Q: What does HSE06 give for lithium fluoride [P63mc]?
A: The computed E_gap is 10.08 eV.
In the lab, LiF (Fm-3m) shows a band gap of 14.2 eV.

Task: estimate the r2SCAN result for CdPtTh [Pnma].
Answer: current spin polarization (I_maj − I_min)/(I_maj + I_min) 0.0 %, ωp,min over all directions 2.48 eV, maximum directional plasma frequency ωp,max 4.43 eV, ρ0λ 19.2 10⁻¹⁶ Ω m², product of bulk resistivity and mean free path along the most favourable axis 12.6 10⁻¹⁶ Ω m² and ρλ along the worst axis 32.2 10⁻¹⁶ Ω m²